We ran LDA on La2Sc4Sb2S (Cm) and found that its average DOS within approximately ±0.2 eV of the Fermi level is 1.041 states/eV per atom.
We ran SOGGA on monoclinic Ag-In-Ga compound Ag4InGa5 (Cm, No. 8) and found that its average DOS within approximately ±0.2 eV of the Fermi level is 0.325 states/eV per atom.